We ran r2SCAN+rVV10 on initially clean Ag(111) after adsorption of 13.9 Br atoms per nm² (0.86 nm² cell) (remark: a rebuilt layer, which a real surface needn't reach; from a provisional projection) and found that its mean ICOHP of the intact back bonds to Ag before the modification (lifted surface Ag bonded to 4 Br of the added atoms) is -0.62 eV and its mean ICOHP of the intact back bonds to Ag after the modification (lifted surface Ag bonded to 4 Br of the added atoms) is -0.35 eV. When a beryllium-for-titanium substitution (Be(Ti)) in AlTi2N [P63/mmc] is calculated with r2SCAN, the magnetic moment of Be is 0 μB, the relaxation volume is -3.6 Å³ and the shortest Be-N distance is 1.82 Å.